First-principles data

| Compound | Symmetry | System | Method | Remark | Result |
|---|---|---|---|---|---|
| tetragonal TaW2Mo5 | I4/mmm | - | DFT (PBEsol) | - | near-Fermi-level density of states (DOS, window half-width ≈ 0.2 eV) 0.519 states/eV per atom; Voigt–Reuss–Hill shear modulus 121.8 GPa; isotropic Young's modulus in the Voigt–Reuss–Hill (VRH) scheme 319.6 GPa; stiffness matrix element C11 492.4 GPa; stiffness matrix element C12 179.0 GPa; stiffness matrix element C13 179.6 GPa |
| tetragonal MnInAl2 | I4/mmm | - | DFT (PBEsol) | - | v_L (polycrystal) 5.093 km s⁻¹; polycrystalline transverse sound velocity 2.552 km s⁻¹; Θ_D (elastic) 341.0 K |
| tetragonal K2CdGeS4 | I-4 | lattice fixed to that of K2CdGeSe4 | r2SCAN+SOC | - | theoretical smallest valence-to-conduction band gap at the same k-point 2.426 eV |
| CsLiZrF6 | P312 | - | MVS | - | reciprocal of the direction-averaged inverse hole effective mass 2.625 m₀ |
| tetragonal AuAg2Zn | P4/mmm | - | WC | - | near-Fermi-level density of states (DOS, window half-width ≈ 0.2 eV) 0.287 states/eV per atom; avg. Fermi velocity v_F 11.19 10⁵ m/s |
| 3R-CuInO2 | - | +1.5% strain along the [11-20] axis, no transverse cell relaxation | hybrid DFT (HSE06) | - | theoretical smallest valence-to-conduction band gap at the same k-point 2.577 eV; E_strained − E_unstrained 1.810 meV/atom; σ (uniaxial, tension positive) 2.782 GPa |
| cubic CaCo3B | Pm-3m | - | DFT (PBEsol) | - | volume per atom 12.0 Å³/atom |
| trigonal Sn2TiO4 | P-3m1 | - | r2SCAN+rVV10 | - | m_e* 1.21 m₀ |
| rhombohedral CaPdCuZn | R3m | - | hybrid DFT (HSE06) | - | volume per atom 20.1 Å³/atom |
| Zn7S6Se | R3m | - | DFT (r2SCAN) | doubtful | κ_L along the c axis at 300 K 16.86 W/m-K |
| cubic Ca2AuAs | Fm-3m | - | M06 | - | theoretical VBM–CBM gap 0.77 eV |
| tetragonal CrNi2Ag | P4/mmm | - | DFT (r2SCAN) | - | volume per atom 12.3 Å³/atom |